Calculated properties

1. BaRhAl6 (space group P4/mmm): SOGGA mean atomic volume 19.9 Å^3/atom
2. monoclinic Rh2Ta (space group No. 11): r2SCAN mean atomic volume 15.0 Å^3/atom
3. tetragonal CaSe3Sn2 (space group No. 139): mBEEF mean atomic volume 27.3 Å^3/atom
4. orthorhombic B5N3Sb2 (space group No. 44): PBEsol mean atomic volume 10.7 Å^3/atom
5. orthorhombic AgCu3Ru2 (space group No. 38): HSE06 mean atomic volume 13.6 Å^3/atom
6. CsScGeBr6 (space group P312), at 1 GPa: MS2 mean atomic volume 36.8 Å^3/atom
7. rhombohedral In2Pd3Sc2 (space group No. 166): r2SCAN mean atomic volume 19.2 Å^3/atom
8. CaWS4 (space group I41/a): mBEEF mean atomic volume 25.4 Å^3/atom
9. vacancy-ordered double perovskite cesium hexabromoplatinate: r2SCAN mean atomic volume 35.0 Å^3/atom
10. orthorhombic AlNi4Sc (space group No. 65): HSE03 mean atomic volume 13.0 Å^3/atom
11. monoclinic As2NaO7Sc (space group No. 5): PBEsol mean atomic volume 13.1 Å^3/atom
12. Mg2PtSn (space group P4/mmm): LDA mean atomic volume 18.4 Å^3/atom
13. tetragonal BaCd2Sb (space group No. 99): r2SCAN mean atomic volume 33.0 Å^3/atom
14. Sc3AsS2 (space group P-3m1): r2SCAN+SOC mean atomic volume 18.6 Å^3/atom
15. trigonal Be4CdMgTe6 (space group No. 143): PBEsol mean atomic volume 25.6 Å^3/atom
16. VMoP2 (space group Imm2): PBEsol mean atomic volume 13.5 Å^3/atom